Computed values

* Y2Ru3CoSi4 [P-4m2], Fe substituting for Co, 1 in 4: vdW-DF2 (remark: doubtful: it includes the strain energy of another functional's geometry) substitutional energy 0.4 eV
* BaLaAl2Ge2 [P-3m1, trigonal], Hg incorporated on the Al sublattice (Hg(Al)), substitution level 1/8: PET-OMat-S (machine-learned potential) substitutional energy 0.2 eV
* Ti3MoRuCo [P4mm, tetragonal], Nb incorporated on the Mo sublattice (Nb(Mo)), substitution level 1/4: DFT-PBEsol substitutional energy 0.4 eV
* ZrPdAl5 [P4/mmm, tetragonal], Ni incorporated on the Al sublattice (Ni(Al)) (11-fold site), substitution level 1/20: DFT-PBEsol substitutional energy -0.5 eV
* Zr3Ir2NiZnAl2 [Cm, monoclinic], Ta incorporated on the Zr sublattice (Ta(Zr)) (site 1 of 2), substitution level 1/9: DFT-PBEsol substitutional energy 0.9 eV
* HfIr2Zn [Fm-3m, cubic], Li incorporated on the Zn sublattice (Li(Zn)), substitution level 1/8: SevenNet-l3i5 (machine-learned potential) substitutional energy 0.1 eV
* CsInBr3 [R-3, rhombohedral], Al incorporated on the In sublattice (Al(In)) (site 1 of 2), substitution level 1/6: DFT (LDA) (remark: doubtful: it includes the strain energy of another functional's geometry) substitutional energy -1.1 eV
* CuGa5Te8 [C2, monoclinic], Sb incorporated on the Te sublattice (Sb(Te)) (site 1 of 4), substitution level 1/24: DFT (r2SCAN) (remark: doubtful) substitutional energy 0.8 eV
* Nb4W2C5 [C2, monoclinic], N incorporated on the C sublattice (N(C)) (site 4 of 5), substitution level 1/15: hybrid DFT (HSE06) (remark: doubtful: it includes the strain energy of another functional's geometry) substitutional energy -0.1 eV
* RuIr3 [P6_3/mmc, hexagonal], Mn incorporated on the Ru sublattice (Mn(Ru)), substitution level 1/6: DFT-PBEsol substitutional energy -0.6 eV
* berndtite (tin disulfide) [P-3m1, trigonal], Ni incorporated on the Sn sublattice (Ni(Sn)), substitution level 1/9: r²SCAN+rVV10 substitutional energy 1.2 eV
* Co4Al13 [Pnnm, orthorhombic], Si incorporated on the Al sublattice (Si(Al)) (site 8 of 15), substitution level 1/78: r²SCAN+rVV10 substitutional energy 0.5 eV